Cd4HgS4Te (Imm2, #44) | r2SCAN meta-GGA (remark: without LO-TO splitting) | highest Γ-point phonon frequency 274 cm⁻¹
C2H4N4 (P21/c), at 0.5 GPa | rVV10 (remark: without LO-TO splitting) | highest Γ-point phonon frequency 3222 cm⁻¹
C15 ScNi2, under 2.5 GPa | AM05 (remark: without LO-TO splitting) | highest Γ-point phonon frequency 348 cm⁻¹
ZrTiPd2Si2 (R3m, #160) | SevenNet-0+D3(BJ) (machine-learned potential) (remark: without LO-TO splitting) | highest Γ-point phonon frequency 290 cm⁻¹
RePd2Co (I4/mmm) | PET-OMat-S (machine-learned potential) (remark: without LO-TO splitting) | highest Γ-point phonon frequency 252 cm⁻¹
MnAlPb (P4/nmm, #129) | DFT (PBEsol) (remark: without LO-TO splitting) | highest Γ-point phonon frequency 302 cm⁻¹
YGaH6 (Fm-3m) | DFT (PBEsol) (remark: without LO-TO splitting) | highest Γ-point phonon frequency 1886 cm⁻¹
C10H12As2O4 (P-1) | rVV10 (remark: without LO-TO splitting) | highest Γ-point phonon frequency 3102 cm⁻¹
Cu3AuTe2 (I4_132, #214) | SevenNet-0 (machine-learned potential) (remark: without LO-TO splitting) | highest Γ-point phonon frequency 188 cm⁻¹
Ir5Ni2Si2Ge2 (P3m1, #156) | PET-OMat-S (machine-learned potential) (remark: without LO-TO splitting) | highest Γ-point phonon frequency 363 cm⁻¹
Ta7Ir (Im-3m, #229) | HSE06 hybrid DFT (remark: without LO-TO splitting) | highest Γ-point phonon frequency 192 cm⁻¹
Mg2Pb4I11Br (Pm, #6) | r2SCAN+rVV10 (remark: without LO-TO splitting) | highest Γ-point phonon frequency 248 cm⁻¹
Cs2TeCl4Br2 (I4/mmm) | optB88-vdW (remark: without LO-TO splitting) | highest Γ-point phonon frequency 248 cm⁻¹
PbTiH4 (R-3m) | MACE-MPA-0 (machine-learned potential) (remark: without LO-TO splitting) | highest Γ-point phonon frequency 1368 cm⁻¹
Mn4Si7 (P-4c2, #116) | DFT (PBEsol) (remark: without LO-TO splitting) | highest Γ-point phonon frequency 541 cm⁻¹
HfPdNiAl (P-6m2, #187) | SevenNet-0 (machine-learned potential) (remark: without LO-TO splitting) | highest Γ-point phonon frequency 301 cm⁻¹